We ran HSE06 on r²SCAN geometries on an O atom (bonded to 2 Ga and 1 Zn; 2.92 Å from the defect) at an O vacancy (charge +2; the missing O was bonded to 2 In and 1 Ga; nearest metals In at 2.1 Å, In at 2.3 Å, Ga at 2.7 Å, Ga at 3.3 Å and Ga at 3.9 Å) in a-InGaZnO4 (low density, 4.75 g/cc) (remark: such values missed their lab check; a learned potential made the glass; the sign means little, as η is near 1) and found that its electric quadrupole coupling constant C_Q of the O-17 nucleus is -5.03 MHz.